Computed values

## AlSi3C3N [#156], point defect Mg(Al)
the study of a defect (r2SCAN, against HSE06's band edges, with one trapped carrier's self-interaction removed) results
defect formation energy (DFE) with EF at the center of the band gap, under defect-favoring growth conditions: 0.41 eV

## Ni21Pd7B [#148]
r2SCAN results
maximum magnetic moment on an individual atom: 0.90 Bohr magnetons
saturation magnetic polarisation Js: 0.59 T
magnitude of the spin polarization at the Fermi level: 72 %
min(E_non-FM) − EFM: 27 meV per magnetic atom

## Tl3InZr2O10 [#31]
r2SCAN results
remark: no self-trapped carrier was found
self-trapping energy of the electron polaron: 0.00 eV

## AlSiCN [#156]
r2SCAN results
decomposition energy ΔEd (compound minus competing phases): 30 meV/atom

## Pt3Tl2Ga(0001) [#191]
learned potential, on a structure that it relaxed and DFT didn't results
machine-learning force field (MLFF) adsorption energy ΔE_ads of O at a geometry relaxed only with the MLFF: 2.03 eV
adsorption energy of OH predicted by a machine-learned interatomic potential on its own optimized structure, with no DFT optimization: 0.38 eV
O adsorption energy minus OH adsorption energy from a machine-learned potential (geometry optimised with that potential, not DFT): 1.65 eV

## V17S32 [#12]
r2SCAN results
volumetric mass density: 3.54 g cm⁻³
decomposition energy ΔEd (compound minus competing phases): 27 meV/atom
cohesive energy Ec: 4.61 eV atom⁻¹
density of states at the Fermi level: 0.31 per eV per atom

## GdTiTaO6 (gadolinium titanium tantalate) [#19]
r2SCAN results
formation energy per atom: -3.46 eV atom⁻¹

## W2Re3O2N8H5(401) [#8]
r2SCAN+rVV10 results
remark: may be polar
surface formation energy: 1.84 J m⁻²

## SrMg2Br6 [P-31m]
HSE06 results
calculated bandgap: 5.40 eV

## Pd6AuAl [P4/mmm], (112) surface
RPBE results
adsorption energy of atomic hydrogen at the GGA-RPBE level: -0.39 eV
adsorption energy of OH calculated with the RPBE functional: 0.04 eV
RPBE adsorption energy difference ΔE_H − ΔE_OH: -0.43 eV

## Ca2PtO4 [#189]
r2SCAN results
net magnetization: 0.00 μB/atom

## ordered Mg1.5Hg0.5Pt3Ga [#139]
PBEsol results
formation energy per atom: -0.67 eV atom⁻¹

## CaF2-type platinum dialuminide
r2SCAN results
Wulff-averaged surface energy: 1.39 J m⁻²
flatness of the Wulff polyhedron: 1
elongation of the crystal's equilibrium form: 1
sphericity of the Wulff shape: 0.93
ΔEf (5 nm particle): -0.774 eV atom⁻¹

## Na2CdOsN4 [#121]
r2SCAN results
bulk modulus K: 70 GPa

## Ca7PtTa16O48 [#139]
a learned potential, harmonic, on a structure that the potential relaxed and DFT didn't results
lowest zone-center optical phonon frequency (MLIP, imaginary shown as negative): -92 cm⁻¹
highest zone-centre mode wavenumber from an ML force field neglecting LO/TO splitting: 965 cm⁻¹
lowest phonon frequency at cell-doubling wavevectors from a machine-learning potential (negative if imaginary): -84 cm⁻¹
wavenumber of the largest imaginary mode from a machine-learned force field (written as negative, 0 if absent): -92 cm⁻¹
maximum phonon frequency (machine-learning potential): 965 cm⁻¹

## ThRu2Ga2 [Fddd]
r2SCAN results
volume per atom: 18.8 Å^3/atom

## IrSiS [P21/c]
HSE06 results
calculated bandgap: 0.52 eV

## Fe5Ga [Cmmm]
r2SCAN results
maximum magnetic moment on an individual atom: 2.82 Bohr magnetons
saturation magnetic polarisation Js: 2.11 T
magnitude of the spin polarization at the Fermi level: 34 %
min(E_non-FM) − EFM: 82 meV per magnetic atom

## PtCu(331) [#227]
r2SCAN results
surface formation energy: 1.88 J m⁻²

## Fe2TiO5 (ferric titanate) [#36], elements: metals
r2SCAN+U results
lowest E_f (antisite pair): 0.09 eV

## LaCu6Ti8O24 [#200]
r2SCAN results
remark: the magnetic order is undecided
maximum magnetic moment on an individual atom: 0.64 Bohr magnetons
saturation magnetic polarisation Js: 0.03 T
magnitude of the spin polarization at the Fermi level: 100 %
min(E_non-FM) − EFM: -2 meV per magnetic atom

## Mg3Hg2Se5 [I-4m2]
r2SCAN+rVV10 results
volume per atom: 27.2 Å^3/atom

## MgB2C2 [#64]
HSE06 results
calculated smallest direct band-gap energy Eg,dir: 2.01 eV

## Zn2P [P-3m1], (10-11) surface
r2SCAN results
remark: on (10−11), O next to Zn, H to P
r²SCAN barrier height Eb for dissociative chemisorption of gaseous H2O: 0.28 eV
r2SCAN E_act for H2O_ads dissociation: 0.79 eV
r2SCAN saddle-point energy for H2O dissociation: 0.28 eV